Calculated properties

Mg3BN3 in No. 123
functional: r2SCANh
calculated Eg^dir: 1.499 eV

4H-SiC, P = 5 GPa
functional: r2SCAN
length of lattice vector a: 3.055 Å
c lattice constant: 10.00 Å
ρ_calc: 3.293 g/cm3
nearest-neighbor distance averaged over all atoms: 1.871 Å
shortest C nearest-neighbour distance: 1.870 Å
largest C–ligand distance in the first coordination shell: 1.881 Å
experiment: SiC (4-layer polytype, P63mc) at ambient pressure: density = 3.18 g/cm³ (ceramic, sintered, mixed 4H/6H, powder with 0.38 wt% O); SiC (4H, P63mc) at ambient pressure: a = 3.08 Å (may contain about 1 at% Al, X-ray diffraction)

TaNbRu4Pt2 in I4/mmm
functional: SevenNet-0 (machine-learned potential)
C44: 49.17 GPa
Poisson's ratio (Hill): 0.410
aggregate compressional wave velocity VP: 4.961 km s⁻¹
polycrystalline transverse sound velocity: 1.935 km s⁻¹
Debye temperature from elastic wave velocities: 263.8 K

LiBSe2 in No. 122
functional: SOGGA
remark: doubtful: it includes the strain energy of another functional's geometry
enthalpy of formation: -0.54 eV per atom